Calculated properties

When the (010) surface of La3Mn2N5 (space group Immm) (5.6 Å film) is calculated with PBEsol+DMFT (remark: not the ground state), the largest lasting moment of a d shell in the paramagnet is 3.274 μB and the largest instantaneous moment of a d shell is 3.497 μB.
When a (001)-cut slab of Fe4Co3 (roughly 10 Å in thickness, corresponding to a {100} face of the cubic parent) is calculated with PBEsol+DMFT, the largest lasting moment of a d shell in the paramagnet is 2.748 μB and the largest instantaneous moment of a d shell is 2.891 μB.
We ran PBEsol+DMFT on the (110) surface of VNbO4 (space group C2/c) (8.8 Å film) and found that its largest lasting moment of a d shell in the paramagnet is 1.944 μB and its largest instantaneous moment of a d shell is 2.154 μB.
When the VSn2 (0001) surface (space group P6422) (slab thickness = 12.1 Å) is calculated with PBEsol+DMFT, the largest lasting moment of a d shell in the paramagnet is 2.918 μB and the largest instantaneous moment of a d shell is 3.256 μB.
When CoNi3Cu2 (space group Pmn21) is calculated with PBEsol+DMFT, the largest lasting moment of a d shell in the paramagnet is 1.164 μB, the largest instantaneous moment of a d shell is 1.685 μB and the mass enhancement of the quasiparticles is 2.630.
When TlMnCl3 (thallium manganese trichloride) (space group Pnma) is calculated with PBEsol+DMFT, the largest lasting moment of a d shell in the paramagnet is 4.876 μB and the largest instantaneous moment of a d shell is 4.888 μB.
When a neutral Ga vacancy in CrGaB2O6 (space group R-3) (40-atom cell) is calculated with PBEsol+DMFT, the largest lasting moment of a d shell in the paramagnet is 2.977 μB and the largest instantaneous moment of a d shell is 3.119 μB.
We ran PBEsol+DMFT on Fe substituting for Al (next to 4 Al and 8 Ni) in Ni5Al3 (space group Cmmm) (1 in 12) and found that its largest lasting moment of a d shell in the paramagnet is 2.387 μB and its largest instantaneous moment of a d shell is 2.627 μB.